Simulation summary

Crystal	Symmetry	System	Theory	Remark	Residual resistivity [μΩ cm]	Residual resistivity per defect concentration [μΩ cm per % of sites]
Ir	Fm-3m	randomly placed Nb atoms on Ir sites, 2.9 per 100 lattice sites, atoms at rest, averaged over directions	LDA + Kubo-Greenwood on PBEsol geometries	spin-orbit coupling, which is left out, would probably raise it	7.3	2.5
NiSi2	Fm-3m	randomly placed Cu atoms on Si sites, 5.8 per 100 lattice sites, or 9% of the Si sites, atoms at rest, averaged over directions	LDA + Kubo-Greenwood on PBEsol geometries	over 15% unsure, as the sampled cells differ	34.7	6.0